Computed values

crystal & space group & functional & remark & energy of mixing from HgMgS2 and HgMgSe2 in the P3m1 structure [meV/atom] \\
\hline
Hg3Mg3Se5S & P31m, trigonal & LDA & doubtful: it includes the strain energy of another functional's geometry & 7.121 \\